gaseous P(OH)3⁻ (doublet, in loosely held pieces, anion of: trihydroxyphosphine) was studied in ωB97X-D3(BJ), where its d_min(P–O) equals 1.546 angstrom.
Within ωB97X-D3(BJ), gaseous PO2(OH)⁺ (doublet, cation of: hydroxodioxophosphorus) is found to have a shortest P–O bond length (central atom to ligand) of 1.432 angstrom, a longest centre–ligand distance r_max(P–O) of 1.549 angstrom, a narrowest O–P–O angle of 107 ° and a maximum bond angle θ(O-P-O) of 132 °.